First-principles data

With G0W0 with the Bethe-Salpeter equation (from r²SCAN), we obtain for SrBe(CN2)2 (space group I-42d) (remark: estimated for the indirect exciton, with the direct one at 5.89 eV) a calculated optical energy gap from BSE on top of G0W0 of 5.76 eV.
With DFT (PBE), we obtain for BaAl2S4 (space group Cccm) a calculated lowest direct bandgap of 3.83 eV. In the lab, BaAl2S4 (cubic, Pa-3) shows a band gap of 4.1 eV.
With DFT (r2SCAN), we obtain for LiRhVO<sub>4</sub> (space group Imma) a formation energy of -1.96 eV atom⁻¹.
With DFT (r2SCAN), we obtain for ScMoGe (space group I4/mmm) a mean atomic volume of 17.6 Å³ per atom.
Calculations on MgMnF<sub>4</sub> (space group P2/c) with r²SCAN+U+rVV10 (remark: the magnetic order is undecided) yield a net magnetization of 0.00 μB/atom.
With PBEsol+U+V, we obtain for ZnFeOCl3 (space group Pmm2) (element: Fe) an average linear-response Hubbard U of 5.77 eV, a mean extended Hubbard parameter V for metal–ligand pairs (linear response) of 0.71 eV and a d character of the VBM (PBEsol+U+V) of 4 %.
Calculations on Y<sub>2</sub>RuTe<sub>2</sub> (space group I-42d) with r²SCAN+rVV10 yield a net magnetization of 0.00 μB/atom.
With DFT (r2SCAN), we obtain for the (111) face of AuCu3-type YTl<sub>3</sub> an E<sub>vac</sub> − E<sub>F</sub> of 3.77 eV.
With DFT (r2SCAN), we obtain for CaZn2F6 (space group P42/mnm) a mean atomic volume of 12.8 Å³ per atom.
With DFT (r2SCAN), we obtain for CoMnO<sub>3</sub>(OH) (space group Pm) a shear modulus of 144 GPa and a modulus of elasticity in tension of 349 GPa.
Calculations on CsBr<sub>2</sub> (space group I4/mmm) with r²SCAN+rVV10 yield a mean atomic volume of 42.4 Å³ per atom.
With HSEsol, we obtain for CsGeCl<sub>3</sub> (cesium germanium chloride) (space group P6<sub>3</sub>mc) a calculated lowest direct bandgap of 4.71 eV, a ρ<sub>calc</sub> of 3.00 g/cm3 and an energy relative to the most stable decomposition products of 30 meV per atom. Experimentally, CsGeCl3 (hexagonal) has a density of 3.15 g/cm³ (298 K).
With r²SCAN+U, we obtain for KTi2F7 (space group I4/mmm) a net magnetization of 0.00 μB/atom.
Calculations on TlBa<sub>2</sub>O<sub>3</sub>Br (space group P4/nmm) with DFT (r2SCAN) yield a net magnetization of 0.00 μB/atom.
Calculations on Mn<sub>2</sub>HfIn (space group Fm-3m) with DFT (r2SCAN) yield a ρ<sub>calc</sub> of 9.59 g/cm3, an energy relative to the most stable decomposition products of 96 meV per atom, a cohesive energy per atom of 3.88 eV atom⁻¹ and an electronic DOS g(E<sub>F</sub>) of 0.81 per eV per atom.
With DFT (PBE), we obtain for La<sub>2</sub>GeI<sub>2</sub> (space group P-3m1) a formation energy of -1.30 eV atom⁻¹.